Computed values

According to scalar-relativistic r²SCAN, an isolated pair of neutral Al and Ba atoms (lowest electronic state found, positive if the Ba end is positive) has a dipole moment at a separation of 1.2 Å of 4.79 D, a dipole moment at a separation of 1.3 Å of 4.63 D, a dipole moment at a separation of 1.4 Å of 4.99 D, a dipole moment at a separation of 1.5 Å of 5.41 D, a dipole moment at a separation of 1.6 Å of 5.81 D and a dipole moment at a separation of 1.8 Å of 6.39 D.

At the HSE06 on r²SCAN+rVV10 geometries level, ZrO2:Ga,Sc (P21/c monoclinic), Ga on 3.12% and Sc on 3.12% of cation sites, compensating vacancies on 1.56% of O sites (stress-free, one quasi-random Zr30GaScO63 cell) (remark: not checked against measurements) shows a theoretical E_gap (counting any defect levels) of 5.16 eV.

At the r²SCAN+rVV10 level, a loss peak (mostly the antisymmetric N-H stretch of weakly hydrogen-bonded NH2 bonded to Al) in the infrared difference spectrum (after less before, reacting groups only, field normal to the surface, 20 cm-1 line width) of the step N-H* + MoO2Cl2 → N-MoO2Cl* + HCl on AlN(10-10) with 1 ML NH2 atop surface Al and 1 ML H atop surface N (one per site) (0.9 nm² cell) (remark: not checked against measurements; the product may have lower forms) shows a per-cell reduction in infrared intensity I_IR, from peak height as a single-line equivalent of 1.9 km/mol.

According to PBE0-D3(BJ), the gas-phase reaction La(OEt)3 → La(OEt)2 + OEt has a La-O internuclear distance to the outgoing ligand in the undissociated reactant of 2.146 Å, a total Wiberg-Mayer bond order to the leaving ligand of 0.99, a relaxed stretching force constant of the bond being broken of 228 N/m, a Q_Bader(L), L = leaving ligand, reactant geometry of -0.72 e and an unrelaxed electronic dissociation energy of 446 kJ/mol.

According to RPBE//rev-vdW-DF2, the surface dissociation step SiH3N(CH3)2* + * → SiH2N(CH3)2* + H* on Co/Si-terminated CoSi(100) (remark: not checked against measurements) has an energy of reaction with all species adsorbed separately of -0.17 eV.

According to scalar-relativistic Hartree-Fock, an isolated system of one neutral silicon atom and one neutral ruthenium atom (lowest electronic state found, head-on collision, by centre-of-mass energy) (remark: not checked against measurements) has a r_min at 1000 eV of 0.525 Å and a r_min at 3000 eV of 0.3553 Å.

According to LAK on r²SCAN geometries, an In atom (bonded to 6 O; 2.71 Å from the defect) at interstitial H (charge -1; as a hydroxyl; nearest metals In at 2.6 Å, In at 2.7 Å, In at 2.7 Å, In at 2.8 Å and In at 2.9 Å) in amorphous-phase In2O3 (remark: such values missed their lab check, which had only other elements; a learned potential made the glass; it may ionize in a larger cell; metals trap two of the electrons, and in HSE06 such forms are almost never as stable as charge +1) has a nuclear quadrupole interaction constant C_Q(¹¹⁵In) of 248 MHz.

According to one-shot HSE06 on r²SCAN+rVV10 orbitals and geometries, a free-standing (001) slab of nonpolar orthorhombic (Pbcn) HfO2 with 5 cation layers (indexed on a 4.9 × 5.7 × 5.2 Å cell, bare) (remark: not checked against measurements) has a surface formation energy (mean of both faces) of 1.66 J m⁻², a ΔE vs. bulk monoclinic (P21/c) of 644.9 meV per cation and a bulk energy difference ΔE, parent phase minus monoclinic (P21/c) phase of 65.4 meV per cation.

At the r²SCAN with semicore states level, a Zn atom (bonded to 4 O at 1.91 to 2.06 Å) in amorphous indium zinc oxide with an atomic In:Zn ratio of 1:3 (defect-free, quenched sample 1) (remark: such values missed their lab check; a learned potential made the glass) shows a ⁶⁷Zn quadrupole coupling constant (C_Q) of -22.5 MHz.

According to HSE06 (relaxed in HSE06) + transition-state theory with r²SCAN prefactors, oxygen vacancy (V_O) in amorphous indium gallium zinc oxide with In:Ga:Zn = 1:2:1 (mean over samples) (remark: a learned potential made the glass; not checked against measurements) has an Arrhenius activation energy of the defect diffusivity (q = +2, 100–400 °C) of 1.52 eV.

According to rev-vdW-DF2//r²SCAN+rVV10, the reaction O-SiH(NMe2)2* + H2O → O-SiH(NMe2)(OH)* + HNMe2 (co-reactant's ligand exchange; following O-H* + SiH(NMe2)3 → O-SiH(NMe2)2* + HNMe2; the grafted Si is bonded to one O of the surface) on α-cristobalite SiO2(101) with 4.9 single silanols per nm² (1.63 nm² cell) (remark: not checked against measurements; other bonds change too; the by-product is still bonded) has a product-complex energy relative to the separated reactants (products adsorbed, not yet desorbed) of -0.32 eV and a desorption energy of the gaseous product of -0.03 eV.

According to ωB97M-V//ωB97X-D3(BJ), the gas-phase dissociative electron attachment e⁻ + Ir(hfac)(CO) → Ir(hfac)⁻ + CO (hfac: hexafluoroacetylacetonato) (remark: not checked against measurements; spin-contaminated) has a minimum energy thermochemically required for the reaction at 0 K of 1.05 eV.

At the PBEsol ΔSCF on r²SCAN+rVV10 geometries level, a surface O atom (bonded to 2 Ru, and to Si of the adsorbate; 0.6 Å above the adsorbate-free surface's top heavy atom) beside intact adsorbed SiCl2 on Ru(0001), with a quarter layer of O in hcp hollows (2×2) (coverage 0.99 per nm²) (remark: its lab check passed, but had no case like this; a bond of the surface opens) shows an O 1s BE (vs. E_F, one-point calibration to experiment) of 530.15 eV.

According to transition-state theory on RPBE//r²SCAN+rVV10, the reaction Sn (second layer) + Si (top layer) → Sn (top layer) + Si (second layer) (direct exchange between the top two layers; the two bonded atoms swap places directly, with no adatom or vacancy to help) on H-passivated Si(001)-(2×1) with +3.0% biaxial in-plane strain (2.51 nm² cell) (remark: not checked against measurements) has a base-10 logarithm of the barrier-crossing rate constant in s⁻¹ at 400 °C of -7.4, a base-10 logarithm of the barrier-crossing rate constant in s⁻¹ at 600 °C of -2.4, a base-10 logarithm of the barrier-crossing rate constant in s⁻¹ at 800 °C of 0.7 and a base-10 logarithm of the barrier-crossing rate constant in s⁻¹ at 1000 °C of 2.8.

At the GGA-PBEsol level, wurtzite GaN with Mg on 25% of the cation sites and Ta on 12.5% of the cation sites (stress-free, one quasi-random Ga30Mg12Ta6N48 cell) (remark: not checked against measurements) shows an open-circuit longitudinal sound velocity along the c axis of 6.60 km/s.

At the ωB97X-D3(BJ) level, gaseous TiF3(NMe2)⁻ (doublet, anion of: (dimethylamido)trifluorotitanium) shows a shortest centre–ligand Ti–F bond distance of 1.870 Å, a longest Ti(center)–F(ligand) distance of 1.885 Å, a Ti–N interatomic distance of 1.960 Å, a smallest fluorine–titanium–fluorine angle of 106 deg, a largest fluorine–titanium–fluorine bond angle of 116 deg and an angle subtended at Ti by F and N of 107 deg.